Within HSE06, D022 Al₃Nb (cell and coordinates from the r²SCAN meta-GGA) is found to have a ρλ along the a axis at constant λ of 96.8 ×10⁻¹⁶ Ω m², a resistivity–mean free path product for transport along c, constant-λ approximation of 92.1 ×10⁻¹⁶ Ω m² and a ρ·λ (constant-MFP model, with ρ taken as 3/Tr σ) of 95.2 ×10⁻¹⁶ Ω m².
Y5Si3 (space group P63/mcm) (r2SCAN structure) was studied in HSE06, where its ρλ along the a axis at constant λ equals 48.9 ×10⁻¹⁶ Ω m², its resistivity–mean free path product for transport along c, constant-λ approximation equals 33.1 ×10⁻¹⁶ Ω m² and its ρ·λ (constant-MFP model, with ρ taken as 3/Tr σ) equals 42.2 ×10⁻¹⁶ Ω m².